Ge dangling bond backed by two Si and one Ge near the interface of SiO2 on relaxed Si0.5Ge0.5(001), 0.9 Å into the Si0.5Ge0.5 from interface 1, total charge 0, reaction: Ge-H + H2O → Ge-OH + H2 by HSE (remark: one path at one site in one model; not checked against measurements) -> initial-state energy relative to the isolated neutral passivated site and gas-phase H2O -0.12 eV, relative energy of the transition structure (zero: neutral passivated defect alone + gaseous H2O) 2.08 eV, final-state energy relative to the isolated neutral passivated site and gas-phase H2O 1.19 eV
•Ga≡N3 defect near the interface of SiO2 on polar-face Al0.25Ga0.75N, 0.6 Å into the Al0.25Ga0.75N from interface 1, the metal face, (0001), of Al0.25Ga0.75N against SiO2, total charge 0, reaction: among the atoms of Ga-H + H2O, a step that breaks Ga-H and O-H and forms Ga-O and H-H by r2SCAN+rVV10 (remark: one path at one site in one model; not checked against measurements) -> initial-state energy relative to the isolated neutral passivated site and gas-phase H2O -2.50 eV, final-state energy relative to the isolated neutral passivated site and gas-phase H2O -1.54 eV
SiO2 on Si(001), Si dangling bond (backed by three Si, a centre of the Pb family) near the interface, 0.9 Å into the Si from interface 1, total charge 0, reaction: Si-Cl + H2O → Si-OH + HCl by r2SCAN+rVV10 (remark: one path at one site in one model; not checked against measurements) -> initial-state energy relative to the isolated neutral passivated site and gas-phase H2O -0.39 eV, relative energy of the transition structure (zero: neutral passivated defect alone + gaseous H2O) 1.15 eV